Computed values

- amorphous Ga-Zn mixed oxide with a molar Ga-to-Zn ratio of 5:1, Ga atom (neighbours O at 1.85, 1.86 and 1.88 Å; H at 1.55 Å; nearest metal Zn at 2.98 Å; 1.55 Å from the defect) at interstitial H (charge -1; as H on metal; nearest metals Ga at 1.5 Å, Zn at 2.0 Å, Ga at 3.0 Å, Ga at 3.3 Å and Ga at 3.3 Å): r2SCAN ΔSCF (remark: not checked against measurements; a learned potential made the glass; usually not the lowest form at this charge; includes a lasting rearrangement of the glass; without the cell's charged background, about 0.2 eV higher per unit of positive charge) core-level Ga 2p binding-energy shift (relative to its element's mean in the defect-free film) -0.03 eV